Simulation summary

compound, case, method, remark, result
"thermal ALD of Ir on Ir(111) from Ir(CH2CHCHCH2)Cp, then H2", "doses: 10 Pa for 2 s then 100 Pa for 10 s, with 5 s purges", a mean-field microkinetic model on optB88-vdW//rev-vdW-DF2 (worse than guessing on published processes), "this model missed its lab check; the model has no sink for the precursor's carbon, so any that stays limits growth; no growth of Ir; that may be false, as this functional puts deposition too far uphill", net per-cycle Ir growth at 100 °C 0.00 atoms/nm²
"thermal ALD of IrSi on Si-terminated IrSi(011) (axes b < a < c) from IrCl3, then SiH4", "doses: 10 Pa for 2 s then 100 Pa for 10 s, with 5 s purges", a mean-field microkinetic model on rev-vdW-DF2 (worse than guessing on published processes), "this model missed its lab check; growth from the precursor alone may be false; some by-products' volatility is assumed; saturation is unsure, as dense layers rebuild the surface; unlimited, CVD-like growth from an endless supply of gas, off the film's composition; growth may be false, as a reactant would probably just condense", net per-cycle Ir growth at 400 °C 4200 atoms/nm²; net per-cycle Si growth at 400 °C 7000 atoms/nm²